DFT results

Calculations on Mn2ZnAs2 (#164) with HSE06 yield an energy of formation of -0.36 eV per atom.